DFT results

tetragonal RuNiSi4 [#123], under biaxial strain of +3% in the (110) plane, other dimensions fixed
functional: GGA-PBEsol
density of states within about 0.2 eV of the Fermi energy: 0.363 states/eV per atom